{"formula": "rhombohedral Zr6Fe7(10-11) surface", "sg": "R-3m", "case": "12.7 Å slab", "xc": "r2SCAN meta-GGA", "density of states N(E) averaged over approximately EF ± 0.2 eV [states/eV per atom]": 0.863, "spin polarization near EF [%]": -14.67, "maximum atom-resolved spin moment [μB]": 2.657}
{"formula": "CuAl2-type Ta2Ni", "sg": "I4/mcm", "case": "Bi substituting for Ta, 1 in 16", "xc": "HSE06 hybrid DFT", "energy of substitution [eV]": 1.30}
{"formula": "monoclinic Mg3SeTe2(010) surface", "sg": "Cc", "case": "20.0 Å slab", "xc": "GGA-PBEsol", "electron affinity χ [eV]": 3.50}
{"formula": "orthorhombic PdGeSe", "sg": "Pca2_1", "xc": "PET-OMat-S (machine-learned potential)", "θD from the mean sound velocity [K]": 285.4}
{"formula": "rhombohedral K4PdAs2(0001) surface", "sg": "R-3m", "case": "9.2 Å slab", "xc": "v2-sregTM", "work function φ [eV]": 2.41}
{"formula": "monoclinic Cd4S3Se(010) surface", "sg": "C2/m", "case": "7.7 Å slab", "xc": "HSE06 hybrid DFT", "ionization potential (IP) [eV]": 5.64}
{"formula": "BaRhCu2", "case": "(11-20) film, about 8 Å thick (on the ordered crystal's own axes), with Ni for the outermost Cu", "xc": "GGA-PBEsol", "density of states N(E) averaged over approximately EF ± 0.2 eV [states/eV per atom]": 1.165, "spin polarization near EF [%]": -12.66, "maximum atom-resolved spin moment [μB]": 0.119}
{"formula": "orthorhombic Au4CuGa(010) surface", "sg": "Cmmm", "case": "16.3 Å slab", "xc": "vdW-DF3-opt2", "density of states N(E) averaged over approximately EF ± 0.2 eV [states/eV per atom]": 0.279}
{"formula": "trigonal Cs2NaMnH6", "sg": "P-3m1", "case": "neutral Cs self-interstitial (Cs(i)), 60-site supercell", "xc": "HISS", "remark": "doubtful", "calculated maximum gap around the Fermi energy [eV]": 2.649}
{"formula": "tetragonal WPt4", "sg": "I4/m", "xc": "PET-MAD-S 1.6 (machine-learned potential)", "frequency of the lowest Γ-point optical mode (negative values denote imaginary frequencies) [1/cm]": 101.7}
{"formula": "orthorhombic Lu2S2Te(010) surface", "sg": "Immm", "case": "5.2 Å slab", "xc": "HISS", "calculated minimum direct band gap [eV]": 3.676}
{"formula": "monoclinic lanthanum niobate(010) surface", "sg": "P2/c", "case": "11.3 Å slab", "xc": "HSEsol+SOC", "electron affinity χ [eV]": 2.73}
{"formula": "tetragonal CdZn4Te5", "sg": "I-4", "xc": "bond-order (force field)", "remark": "without LO-TO splitting", "highest phonon wavenumber at q = 0 (without LO–TO splitting) [1/cm]": 239}
{"formula": "YRhInGa4", "sg": "P4/mmm", "xc": "HSE06 hybrid DFT", "density of states N(E) averaged over approximately EF ± 0.4 eV [states/eV per atom]": 0.238}
{"formula": "cubic La3ScO", "sg": "Pm-3m", "case": "neutral La vacancy defect (Vac(La)), relative to the pure elements, supercell of 35 atoms", "xc": "r2SCAN meta-GGA", "formation energy [eV]": 2.28}
{"formula": "tetragonal PdAu4Ag4(001) surface", "sg": "I4/mmm", "case": "6.0 Å slab", "xc": "r2SCAN meta-GGA", "remark": "doubtful: the k-mesh, or the interpolation on it, may be too coarse", "density of states N(E) averaged over approximately EF ± 0.2 eV [states/eV per atom]": 0.317}
{"formula": "tetragonal barium thioaluminate(100) surface", "sg": "P4/nbm", "case": "7.7 Å slab", "measured": "bulk BaAl2S4 (cubic, Pa-3): band gap = 4.1 eV", "xc": "HISS+SOC", "calculated minimum direct band gap [eV]": 4.966}
{"formula": "CaCo6As4", "sg": "P-6m2", "case": "Rh substituting for Co (11-fold site), 1 in 18", "xc": "rev-vdW-DF2", "remark": "doubtful: it includes the strain energy of another functional's geometry", "energy of substitution [eV]": -0.33}
{"formula": "rhombohedral CoCu5Sn6(11-20) surface", "sg": "R-3", "case": "3.5 Å slab", "xc": "r2SCAN meta-GGA", "mean NN distance [Å]": 2.506, "z_max − z_min of the slab's atomic positions [Å]": 2.010, "minimum distance between any two atoms [Å]": 2.446}
{"formula": "TiSe", "sg": "P-6m2", "case": "(11-20) surface, 11.8 Å film", "xc": "r2SCAN meta-GGA", "work function φ [eV]": 3.76}
{"formula": "rhombohedral Pd2CuSn4(10-11) surface", "sg": "R-3m", "case": "3.7 Å slab", "xc": "HSE06 hybrid DFT", "work function φ [eV]": 4.36}
{"formula": "orthorhombic Mg2LaPt", "sg": "Cmcm", "xc": "r2SCAN meta-GGA", "compression modulus [GPa]": 64}
{"formula": "monoclinic lithium barium phosphate", "case": "N substituting for O (N(O)) (site 2 of 4), 1/24 substitution", "xc": "HSE06 hybrid DFT", "a-axis lattice constant [Å]": 5.230, "b [Å]": 8.788, "unit-cell edge length c [Å]": 8.631, "avg. dopant–NN distance [Å]": 1.626, "change in average atomic volume [%]": 0.295}
{"formula": "Li2RaGeTeSe3", "sg": "Cm", "xc": "PET-MAD-S 1.6 (machine-learned potential)", "aggregate shear-wave velocity VS [km s⁻¹]": 1.594, "θD from the mean sound velocity [K]": 172.9}
{"formula": "monoclinic Bi2Sb2S3Te3", "sg": "P2/m", "case": "2D form, 1 monolayer", "xc": "r2SCAN+D4", "cleavage energy [J/m²]": 0.24}
{"formula": "monoclinic Ca3Y3AsP2S3", "sg": "Cm", "xc": "r2SCAN meta-GGA", "harmonic mean of the directional hole effective masses [m₀]": 0.456, "modulus of rigidity (Hill average) [GPa]": 48.93, "E_Hill [GPa]": 118.7, "mixing energy relative to CaYAsS and CaYPS in the R3m structure [meV atom⁻¹]": 1.013, "isotropic Poisson ratio (VRH)": 0.213, "polycrystalline longitudinal sound velocity [km s⁻¹]": 6.082}
{"formula": "rhombohedral Co2NiAl(11-20) surface", "sg": "R3m", "case": "6.4 Å slab", "xc": "r2SCAN meta-GGA", "density of states N(E) averaged over approximately EF ± 0.2 eV [states/eV per atom]": 0.748, "spin polarization near EF [%]": -45.36, "maximum atom-resolved spin moment [μB]": 2.097}
{"formula": "MgMnBi2S4Cl2", "sg": "C2/m", "xc": "r2SCAN+rVV10", "remark": "not the ground state", "harmonic mean of the directional hole effective masses [m₀]": 0.882, "maximum atom-resolved spin moment [μB]": 4.472}
{"formula": "trigonal LaCuS2(11-20) surface", "sg": "P3m1", "case": "10.1 Å slab", "xc": "HSE06 hybrid DFT", "electron affinity χ [eV]": 2.21}
{"formula": "monoclinic PdRh3Ni", "sg": "Cm", "xc": "SevenNet-l3i5 (machine-learned potential)", "V/N [Å³ per atom]": 14.0}
{"formula": "CsCaI3", "sg": "Cmcm", "case": "Te substituting for I (5-fold site), 1 in 18", "xc": "r2SCAN meta-GGA", "total spin moment per cell [μB]": 1, "maximum atom-resolved spin moment [μB]": 0.644}
{"formula": "rhombohedral GaAl5N5P", "sg": "R3", "xc": "GW (G0W0@HSE06)", "calculated maximum gap around the Fermi energy [eV]": 4.074, "calculated E_gap (HOMO-LUMO) [eV]": 4.074}